Calculated properties

| Compound | Symmetry | Theory | Minimum direct band gap (evGW0) [eV] |
|---|---|---|---|
| rhenium aluminum germanide ReAlGe | I4mm | evGW0 from r²SCAN | 0.82 |
| Y4Zr3O12 | P-1 | evGW0 from r²SCAN | 6.74 |
| KLi2As | Pmmn | evGW0 from r²SCAN | 2.04 |